Computed values

Formula & Space group & System & Functional & Relaxed interlayer spacing d_1,2 (layers numbered from the top) [Å] & Relaxed interlayer spacing d_2,3 (layers numbered from the top) [Å] & Relaxed interlayer spacing d_3,4 (layers numbered from the top) [Å] \\
\hline
Ni (nickel) & Fm$\bar{3}$m & free-standing (111) slab, 3 nm thick,, 15-atomic-layer-thick film & DFT (PBEsol) & 1.973 & 1.999 & 2.002 \\